With r2SCAN+U, we obtain for Ba2LaNiO5 (Ima2) a largest atomic moment of 1.85 μB, a magnetisation of 0.00 T and a lead of parallel spins over the best other order of -3 meV per magnetic atom.